DFT results

bare Ir(111), surface Ir atom (bonded to H and 9 Ir; level with the adsorbate-free surface's top heavy atom) beside the adsorbed product of the step Me* → CH2* + H* (earlier: Me is adsorbed alone), coverage 0.98 per nm² | r2SCAN+rVV10 (remark: the product may have lower forms) | Ir–H bond length: 1.84 angstrom | shortest Ir-Ir bond distance: 2.69 angstrom | max. Ir-Ir bond distance: 2.75 angstrom